First-principles data

Within HSE06 on r2SCAN geometries, an O atom (bonded to 1 In, 1 Ga and 1 Zn; 3.87 Å from the defect) at interstitial H (charge -1; as a hydroxyl; nearest metals In at 2.5 Å, Zn at 2.6 Å, In at 2.8 Å, Zn at 2.8 Å and Zn at 2.8 Å) in amorphous InGaZnO4 of low density (4.75 g/cm³) (remark: such values missed their lab check; a learned potential made the glass; metals trap two of the electrons, and in HSE06 such forms are almost never as stable as charge +1; includes a lasting rearrangement of the glass) is found to have a C_Q (e²qQ/h) of ¹⁷O of 4.94 MHz.
An O atom (bonded to 2 In and 2 Zn at 2.06 to 2.27 Å) in a-InZnO (In:Zn = 1:1) (defect-free, quenched sample 3) was studied in HSE06 on r2SCAN geometries (remark: such values missed their lab check; a learned potential made the glass), where its C_Q (e²qQ/h) of ¹⁷O equals 1.64 MHz.